crystal; symmetry; method; volume [Å³ per atom]
LaAuZn; P63/mmc; r²SCAN; 23.2
Rb4Ce3InS8; R-3m; r2SCAN+rVV10; 28.5
Pr4O4(AsO4)Br; P4_2/m; r²SCAN; 16.8
C30H28Cu2N6O12; P-1; r2SCAN+rVV10; 8.9
Sc4PdPt2; R-3m; r²SCAN; 19.5
LaMg2Pt2; I4/mmm; r²SCAN; 21.1
LaCuGe; P-6m2; r²SCAN; 22.0
La3Fe4Si4; I-43m; r²SCAN; 18.9
V3Co3Ga2; R3m; r²SCAN; 12.3
Pd5AuAs; P4/mmm; r²SCAN; 16.0
Ca2InGaS5; Cmc2_1; r²SCAN; 21.6
Mn2V3Te8; C2/m; r2SCAN+rVV10; 25.9